According to RPBE//r2SCAN+rVV10, the etch step (*CH2)(*O)2SiF + HF(g) + HF(g) → (*CH2)(*O)SiF2 + *OH + HF(g) (HF breaking the Si-O back bond, with a second HF as the proton's relay; CH2 in place of one of the site's O neighbours) on α-cristobalite SiO₂(101) slab terminated by 4.9 single Si–OH groups per nm² of surface (1.63 nm² cell) (remark: not checked against measurements; a better way to the gas may need less) has a desorption energy of the gaseous product of 0.26 eV.